First-principles data

Within DFT (r2SCAN), ScWO4(0 1 0) in Cmmm, No. 65 (13.9 Å film) is found to have a mean distance to the nearest neighbour of 1.966 Å, a distance between the film's outermost nuclei of 13.12 Å and a shortest distance between two atoms of 1.906 Å.
BaPdIn(0 0 1) in C2/m, No. 12 (22.8 Å film) was studied in rev-vdW-DF2, where its density of states within about 0.2 eV of the Fermi level equals 0.669 states/eV per atom.
A neutral Mg vacancy in LiMgCl2Br in P21/m (30-atom cell, from the pure elements) was studied in DFT (r2SCAN), where its formation energy equals 7.5 eV.
Si substituting for P in ScAgP2O7 in C2 (1 in 6) was studied in AM05, where its net spin moment of the cell equals 0.986 μB and its largest spin moment on one atom equals 0.221 μB.